Calculated properties

Formula  Space group  Case  Theory  Remark  ¹⁷⁷Hf A-tensor eigenvalue of smallest magnitude [MHz]  ¹⁷⁷Hf A-tensor eigenvalue of intermediate magnitude [MHz]  Principal component of A(¹⁷⁷Hf) with the largest absolute value [MHz]
monoclinic hafnia  #14  point defect Ir_Hf, charge 0, spin 1/2, about C1 symmetry, nucleus: Hf with 7 O at 2.05 to 2.29 Å, 3.35 Å from the atom with the most spin  HSE06  hardly checked against measurements for such a metal; the isotropic part lacks core polarization  11.1  11.3  13.6